orthorhombic SrTeO4 [#60], lithium substitutional on strontium (Li_Sr), defect formation energy minimized over growth conditions
functional: r2SCAN with HSE06 band edges
formation energy with the Fermi level at midgap: 2.05 eV

BiRuSbO6 [P-31c], (10-10) surface, ending in Sb (out of RuSb) over half a plane of O, half a plane of O, Ru (out of RuSb) and Bi2O4, from the bulk band edges
functional: r²SCAN
E_vac − E_VBM: 5.25 eV

RbCdCl3 [Pnma], Rb on Cd's site
functional: r2SCAN+rVV10 with HSE06 band edges
remark: further charges may be stable
acceptor ionization energy (0/1−): 1.78 eV
(0/1−) thermodynamic transition level below the conduction band edge: 3.33 eV

hexagonal La2O3, pair made of an oxygen interstitial and a hafnium substitutional on lanthanum (O_i–Hf_La)
functional: HSE
remark: the host may rearrange around Hf_La–O_i(-3)
(1−/3−) thermodynamic transition level above the valence band edge: 5.14 eV
(1−/3−) thermodynamic transition level below the conduction band edge: 0.17 eV

(010) orthorhombic La4PdAu3 surface [#25], top layer La2Au2, then La2PdAu and, on the other side, top layer La2PdAu, then La2Au2
functional: r²SCAN
surface energy γ̄ (mean of top and bottom surfaces): 0.97 J m⁻²
average of the principal surface stresses (mean of both faces, tension positive): 1.0 N/m

(101) tetragonal FePd3 surface [#139], top layer Pd, then Pd and Fe
functional: r²SCAN
electron work function: 4.59 eV

rhombohedral Cd5SeS4 [#160]
functional: r2SCAN+rVV10 with HSE06 band edges
p-type Fermi-level pinning energy relative to the valence band maximum: -0.22 eV
n-type doping limit below the CBM: -0.74 eV

(100) monoclinic Ag2SiS3 surface [#14], top layer Ag, then S, from the bulk band edges
functional: HSE
E_vac − E_VBM: 6.16 eV